Simulation summary

tetragonal ordered In0.5Ga0.5BN2 (space group I-42m, no. 121), +1.6% [001] uniaxial strain
functional: DFT (PBEsol)
strain energy: 2.400 meV atom⁻¹
tension-positive uniaxial stress: 5.599 GPa

monoclinic PdCu2 (space group C2/m, no. 12), -1.2% [100] uniaxial strain
functional: DFT (PBEsol)
DOS within ~0.2 eV of EF: 0.335 states/eV per atom
strain energy: 0.465 meV atom⁻¹
tension-positive uniaxial stress: -0.976 GPa

double perovskite MgLa2GeO6, uniaxial [11-20] strain of +3%, laterally clamped
functional: DFT (PBEsol)
ε(0): 30

trigonal InAl2NAs2 (space group P3m1, no. 156), -3% (0001) biaxial strain
functional: r2SCAN meta-GGA
atomic volume: 19 Å^3/atom